SrAlSiH (space group P3m1, no. 156); r2SCAN; occupation n_3p per Al atom 2.2; occupied Al 3p band centre relative to the VBM -3.67 eV; occupation n_3p per Si atom 3.6; occupied Si 3p band centre relative to the VBM -1.78 eV; occupation n_1s per H atom 1.3; occupied H 1s band centre relative to the VBM -4.65 eV
C5H6N2OS (space group P21/c); r2SCAN+rVV10; electric field gradient (EFG) Vzz at oxygen nuclei -14.2 ×10²¹ V/m²; asymmetry parameter η of the O EFG tensor 0.42; magnitude of the O quadrupole coupling constant 8.77 MHz; O NQR frequency ν_NQR (highest line) 2.55 MHz; electric field gradient (EFG) Vzz at sulfur nuclei 20.7 ×10²¹ V/m²; asymmetry parameter η of the S EFG tensor 0.68
ordered NiIn0.2Al0.8 (space group P4/mmm, no. 123); r2SCAN; occupation n_3d per Ni atom 9.0; occupied Ni 3d band center relative to the Fermi level -2.26 eV; occupation n_5s per In atom 1.0; occupied In 5s band center relative to the Fermi level -7.02 eV; occupation n_5p per In atom 2.4; occupied In 5p band center relative to the Fermi level -4.40 eV
MgBeH4 (space group I41/amd, no. 141); HSE06; calculated bandgap 5.1 eV
Fe3Rh3Pt2 (space group Pmmm, no. 47); r2SCAN; total spin magnetic moment with spin-orbit coupling 3.35 μB per formula unit
C24H28Nd2O26 (space group P-1, no. 2); r2SCAN+rVV10; conduction-band density-of-states effective mass 14 m_e; conduction-band effective DOS at 300 K 1.3e+21 per cm³; energy difference between the first and second conduction bands 0.08 eV; mh 14 m_e; mh* (∥ layers) 18 m_e; valence-band density-of-states effective mass 7.9 m_e
A15 Mo3Ga (space group Pm-3n); r2SCAN; compression modulus 244 GPa
Zr6C3ON2 (space group C2/m, no. 12); r2SCAN; formation energy per atom -1.7 eV/atom
Cs2HgO2 (space group I4/mmm, no. 139); r2SCAN+rVV10; formation energy per atom -1.2 eV/atom
Y2Sb2O (space group C2/m, no. 12); r2SCAN+rVV10; ε2 at 0.5 eV excluding the intraband (Drude) term 11; ε2 at 0.75 eV excluding the intraband (Drude) term 6.7; ε2 at 1 eV excluding the intraband (Drude) term 5.7; ε2 at 1.25 eV excluding the intraband (Drude) term 6.3; ε2 at 1.5 eV excluding the intraband (Drude) term 8.1; ε2 at 2 eV excluding the intraband (Drude) term 9.3
ordered Mn2In2Se2.5S2.5 (space group Cm, no. 8); HSE06; calculated direct gap Eg^dir 1.19 eV
GdFe4B (space group P6/mmm, no. 191); r2SCAN; occupation n_5d per Gd atom 2.4; occupied Gd 5d band center relative to the Fermi level -2.63 eV; occupation n_4f per Gd atom 7.0; occupied Gd 4f band center relative to the Fermi level -4.79 eV; occupation n_3d per Fe atom 6.7; occupied Fe 3d band center relative to the Fermi level -2.60 eV
Hg2InBr (space group Cmcm); r2SCAN+rVV10; density of states at the Fermi level with spin-orbit coupling 0.11 per eV per atom
InHfTe2 (space group P-3m1, no. 164); r2SCAN+rVV10; hyperbolic bandwidth 0.00 eV; average interband ε₂ between 800 and 2500 nm 12
Ti9Co2Ru18B8 (space group P4/mbm); r2SCAN; magnetic moment on the cobalt atom 2.27 μ_B
Cu3ZnSi (space group R-3m, no. 166); r2SCAN; mean atomic volume 13 Å³/atom
Ca2Pd3AuIn2 (space group P3m1, no. 156); r2SCAN; electronic DOS at the Fermi energy 0.44 per eV per atom
KLiWBr6 (space group P-31c, no. 163); r2SCAN+U+rVV10; conduction-band density-of-states effective mass 1.1 m_e; conduction-band effective DOS at 300 K 3.1e+19 per cm³; spacing of the two lowest conduction bands in the spin channel of the CBM 0.00 eV; separation between the spin-up and spin-down conduction band minima 1.12 eV; mh 3.2 m_e; valence-band density-of-states effective mass 3.3 m_e
La3NiPt (space group C2/m, no. 12); r2SCAN; occupation n_5d per Pt atom 8.9; occupied Pt 5d band center relative to the Fermi level -3.57 eV
Pd14PtBi (space group Amm2, no. 38); r2SCAN; closest Pd–Pd contact distance 2.76 Å; first-neighbor distance r(Pd–Bi) 2.78 Å; first-neighbor distance r(Pd–Pt) 2.78 Å
Li6UO6 (space group R-3m, no. 166); r2SCAN; Pugh's ratio B/G 2.00; longitudinal wave speed cL 5.78 km s⁻¹; transverse elastic wave velocity vt 3.17 km s⁻¹; Debye sound velocity vD 3.53 km s⁻¹; Debye characteristic temperature 467 K; minimal lattice thermal conductivity (k_min) 1.3 W/m-K
Cs2RbAg3P2 (space group R-3m, no. 166); HSE06; calculated bandgap 2.1 eV
Sr2ZnAs2 (space group Ibam); r2SCAN+rVV10 shifted to the HSE06 gap; refractive index n along [100] at λ = 589 nm 3.42; refractive index for 589 nm light polarised parallel to the b-axis 3.46; index of refraction along c at a wavelength of 589 nm 3.66
Hf3CoNi2 (space group P4/mmm, no. 123); r2SCAN; mean atomic volume 16 Å³/atom